PdYSb2 [P4/nmm, no. 129] / DFT (r2SCAN) / unscreened plasma energy of free electrons: 4.63 eV / least unscreened plasma energy over polarisations: 2.91 eV / lowest plasmon: 14.90 eV / plasmonic quality −ε1/ε2 at 633 nm: 0.52 / sunlight absorbed by an opaque piece: 37 % / daylight through a 10 nm film: 40 %
Zr2NiP [P21/m] / DFT (r2SCAN) / unscreened plasma energy of free electrons: 3.10 eV / least unscreened plasma energy over polarisations: 2.02 eV / lowest plasmon: 18.09 eV / sunlight absorbed by an opaque piece: 49 % / daylight through a 10 nm film: 32 % / width of hyperbolic range: 0.00 eV
GaIr2MgSr2 [Ibam, no. 72] / DFT (r2SCAN) / unscreened plasma energy of free electrons: 2.82 eV / least unscreened plasma energy over polarisations: 1.63 eV / lowest plasmon: 5.98 eV / sunlight absorbed by an opaque piece: 43 % / daylight through a 10 nm film: 25 % / width of hyperbolic range: 0.00 eV
Sc3TiIn4 [P4/mmm] / DFT (r2SCAN) / unscreened plasma energy of free electrons: 3.72 eV / least unscreened plasma energy over polarisations: 2.36 eV / lowest plasmon: 12.91 eV / sunlight absorbed by an opaque piece: 48 % / daylight through a 10 nm film: 27 % / width of hyperbolic range: 0.00 eV
ZnBiBa2O5 [Cmc2_1, no. 36] / DFT (r2SCAN) / unscreened plasma energy of free electrons: 1.36 eV / least unscreened plasma energy over polarisations: 0.35 eV / lowest plasmon: 0.98 eV / interband onset: 2.37 eV / width of clear window above plasmon: 1.39 eV / sunlight absorbed by an opaque piece: 84 %
Sn2Pt4La [I4/mcm, no. 140] / DFT (r2SCAN) / unscreened plasma energy of free electrons: 3.93 eV / least unscreened plasma energy over polarisations: 3.63 eV / lowest plasmon: 11.47 eV / sunlight absorbed by an opaque piece: 47 % / daylight through a 10 nm film: 22 % / width of hyperbolic range: 0.00 eV
GaPtSc4O [Cmcm, no. 63] / DFT (r2SCAN) / unscreened plasma energy of free electrons: 2.35 eV / least unscreened plasma energy over polarisations: 1.14 eV / lowest plasmon: 13.23 eV / sunlight absorbed by an opaque piece: 50 % / daylight through a 10 nm film: 28 % / width of hyperbolic range: 0.10 eV
Nb3ScC4 [Cmmm, no. 65] / DFT (r2SCAN) / unscreened plasma energy of free electrons: 5.16 eV / least unscreened plasma energy over polarisations: 4.94 eV / lowest plasmon: 22.42 eV / sunlight absorbed by an opaque piece: 48 % / daylight through a 10 nm film: 37 % / width of hyperbolic range: 0.00 eV
Cd2Sr [Imma, no. 74] / DFT (r2SCAN) / unscreened plasma energy of free electrons: 3.81 eV / least unscreened plasma energy over polarisations: 3.44 eV / lowest plasmon: 8.20 eV / plasmonic quality −ε1/ε2 at 633 nm: 0.76 / sunlight absorbed by an opaque piece: 34 % / daylight through a 10 nm film: 32 %
In2RhS4 [Imma] / DFT (r2SCAN) / unscreened plasma energy of free electrons: 2.24 eV / least unscreened plasma energy over polarisations: 1.94 eV / lowest plasmon: 17.14 eV / sunlight absorbed by an opaque piece: 69 % / daylight through a 10 nm film: 61 % / width of hyperbolic range: 0.00 eV
Ir2La2Ge2C [C2/m, no. 12] / DFT (r2SCAN) / unscreened plasma energy of free electrons: 3.07 eV / least unscreened plasma energy over polarisations: 2.36 eV / lowest plasmon: 14.95 eV / sunlight absorbed by an opaque piece: 52 % / daylight through a 10 nm film: 28 % / width of hyperbolic range: 0.00 eV
SrNi2Al3 [Cmcm] / DFT (r2SCAN) / unscreened plasma energy of free electrons: 3.41 eV / least unscreened plasma energy over polarisations: 3.33 eV / lowest plasmon: 14.21 eV / sunlight absorbed by an opaque piece: 46 % / daylight through a 10 nm film: 33 % / width of hyperbolic range: 0.00 eV
Ga2PdYb [Cmcm, no. 63] / DFT (r2SCAN) / unscreened plasma energy of free electrons: 4.28 eV / least unscreened plasma energy over polarisations: 4.06 eV / lowest plasmon: 13.33 eV / plasmonic quality −ε1/ε2 at 633 nm: 0.31 / sunlight absorbed by an opaque piece: 37 % / daylight through a 10 nm film: 30 %
Ga3Ir4ZrCa2 [P-4m2, no. 115] / DFT (r2SCAN) / unscreened plasma energy of free electrons: 3.40 eV / least unscreened plasma energy over polarisations: 2.31 eV / lowest plasmon: 14.33 eV / sunlight absorbed by an opaque piece: 47 % / daylight through a 10 nm film: 29 % / width of hyperbolic range: 0.00 eV
NiPd3Sb8 [R-3] / DFT (r2SCAN) / unscreened plasma energy of free electrons: 2.87 eV / lowest plasmon: 16.24 eV / plasmonic quality −ε1/ε2 at 633 nm: 0.05 / sunlight absorbed by an opaque piece: 37 % / daylight through a 10 nm film: 12 % / width of hyperbolic range: 0.00 eV
InZnPdRh [F-43m, no. 216] / DFT (r2SCAN) / unscreened plasma energy of free electrons: 5.91 eV / lowest plasmon: 12.39 eV / plasmonic quality −ε1/ε2 at 633 nm: 0.28 / sunlight absorbed by an opaque piece: 40 % / daylight through a 10 nm film: 37 % / mean interband ε2 from 800 to 2500 nm: 18
SnTa4 [C2/m, no. 12] / DFT (r2SCAN) / unscreened plasma energy of free electrons: 2.90 eV / least unscreened plasma energy over polarisations: 2.60 eV / lowest plasmon: 19.66 eV / sunlight absorbed by an opaque piece: 42 % / daylight through a 10 nm film: 18 % / width of hyperbolic range: 0.00 eV
Al2Pt4MgLa [R-3m, no. 166] / DFT (r2SCAN) / unscreened plasma energy of free electrons: 4.84 eV / least unscreened plasma energy over polarisations: 3.65 eV / lowest plasmon: 15.25 eV / plasmonic quality −ε1/ε2 at 633 nm: 0.64 / sunlight absorbed by an opaque piece: 33 % / daylight through a 10 nm film: 27 %
LaAuAs [P3m1] / DFT (r2SCAN) / unscreened plasma energy of free electrons: 3.47 eV / least unscreened plasma energy over polarisations: 3.34 eV / lowest plasmon: 12.82 eV / interband onset: 0.53 eV / sunlight absorbed by an opaque piece: 56 % / daylight through a 10 nm film: 26 %
TaBS [P-3m1, no. 164] / r2SCAN+rVV10 / unscreened plasma energy of free electrons: 2.96 eV / least unscreened plasma energy over polarisations: 0.64 eV / lowest plasmon: 22.81 eV / sunlight absorbed by an opaque piece: 55 % / daylight through a 10 nm film: 39 % / width of hyperbolic range: 0.00 eV
Ni14Zr2Si3 [R-3m, no. 166] / DFT (r2SCAN) / unscreened plasma energy of free electrons: 2.63 eV / least unscreened plasma energy over polarisations: 2.45 eV / lowest plasmon: 17.66 eV / plasmonic quality −ε1/ε2 at 633 nm: 0.45 / sunlight absorbed by an opaque piece: 33 % / daylight through a 10 nm film: 22 %
CoZr2 [Pnma, no. 62] / DFT (r2SCAN) / unscreened plasma energy of free electrons: 3.20 eV / least unscreened plasma energy over polarisations: 2.54 eV / lowest plasmon: 16.64 eV / sunlight absorbed by an opaque piece: 44 % / daylight through a 10 nm film: 18 % / width of hyperbolic range: 0.00 eV
CdCuDy [P-62m, no. 189] / DFT (r2SCAN) / unscreened plasma energy of free electrons: 4.29 eV / least unscreened plasma energy over polarisations: 3.71 eV / lowest plasmon: 12.13 eV / sunlight absorbed by an opaque piece: 38 % / daylight through a 10 nm film: 26 % / width of hyperbolic range: 0.00 eV
Bi2BaAs2 [R-3m, no. 166] / r2SCAN+rVV10 / unscreened plasma energy of free electrons: 3.94 eV / least unscreened plasma energy over polarisations: 1.52 eV / lowest plasmon: 12.14 eV / sunlight absorbed by an opaque piece: 50 % / daylight through a 10 nm film: 29 % / width of hyperbolic range: 0.07 eV
Ga5Zn4Ag [C2/m, no. 12] / DFT (r2SCAN) / unscreened plasma energy of free electrons: 7.97 eV / least unscreened plasma energy over polarisations: 6.83 eV / lowest plasmon: 12.80 eV / plasmonic quality −ε1/ε2 at 633 nm: 1.5 / sunlight absorbed by an opaque piece: 14 % / daylight through a 10 nm film: 12 %
Rh2CoSc3 [P4/mmm, no. 123] / DFT (r2SCAN) / unscreened plasma energy of free electrons: 3.98 eV / least unscreened plasma energy over polarisations: 3.82 eV / lowest plasmon: 11.60 eV / plasmonic quality −ε1/ε2 at 633 nm: 0.22 / sunlight absorbed by an opaque piece: 44 % / daylight through a 10 nm film: 38 %
AuPt3Sc2Si4 [P-4m2, no. 115] / DFT (r2SCAN) / unscreened plasma energy of free electrons: 5.03 eV / least unscreened plasma energy over polarisations: 4.14 eV / lowest plasmon: 18.75 eV / sunlight absorbed by an opaque piece: 45 % / daylight through a 10 nm film: 30 % / width of hyperbolic range: 0.00 eV
TbNi4As2 [P42/mnm] / DFT (r2SCAN) / unscreened plasma energy of free electrons: 2.93 eV / least unscreened plasma energy over polarisations: 2.55 eV / lowest plasmon: 18.56 eV / plasmonic quality −ε1/ε2 at 633 nm: 0.15 / sunlight absorbed by an opaque piece: 44 % / daylight through a 10 nm film: 34 %
Al3Pd2Gd [P6/mmm, no. 191] / DFT (r2SCAN) / unscreened plasma energy of free electrons: 4.94 eV / least unscreened plasma energy over polarisations: 4.69 eV / lowest plasmon: 15.50 eV / plasmonic quality −ε1/ε2 at 633 nm: 0.07 / sunlight absorbed by an opaque piece: 41 % / daylight through a 10 nm film: 39 %
CuSrS2 [P4/nmm, no. 129] / DFT (r2SCAN) / unscreened plasma energy of free electrons: 3.47 eV / least unscreened plasma energy over polarisations: 0.79 eV / lowest plasmon: 15.92 eV / sunlight absorbed by an opaque piece: 68 % / daylight through a 10 nm film: 83 % / width of hyperbolic range: 0.94 eV
PtPd6Sc [P4/mmm, no. 123] / DFT (r2SCAN) / unscreened plasma energy of free electrons: 4.09 eV / least unscreened plasma energy over polarisations: 3.83 eV / lowest plasmon: 8.41 eV / plasmonic quality −ε1/ε2 at 633 nm: 0.04 / sunlight absorbed by an opaque piece: 36 % / daylight through a 10 nm film: 18 %
Pt14PdMg [P4/mmm, no. 123] / DFT (r2SCAN) / unscreened plasma energy of free electrons: 5.65 eV / least unscreened plasma energy over polarisations: 5.37 eV / plasmonic quality −ε1/ε2 at 633 nm: 1.1 / sunlight absorbed by an opaque piece: 21 % / daylight through a 10 nm film: 20 % / width of hyperbolic range: 0.00 eV